Calculated properties

* GaN, layered hexagonal, buckling suppressed by constraint, cation-site dopants Mg (8.33%) and Ti (8.33%), +2% biaxial strain relative to the wurtzite phase's (0001) plane, one Ga40Mg4Ti4N48 SQS cell: r²SCAN+rVV10 ECN of Ga 3.3, average bond length lav of Ga 1.901 Å, ECN of Mg 3.7, average bond length lav of Mg 2.015 Å, ECN of Ti 3.9, average bond length lav of Ti 1.932 Å
* planar-constrained hexagonal h-GaN with 8.33% of the cations replaced by In, +3% biaxial strain relative to the wurtzite phase's (0001) plane, one Ga44In4N48 SQS cell: r²SCAN+rVV10 ECN of Ga 3.3, average bond length lav of Ga 1.910 Å, ECN of In 4.1, average bond length lav of In 2.121 Å, ECN of N 3.2, average bond length lav of N 1.919 Å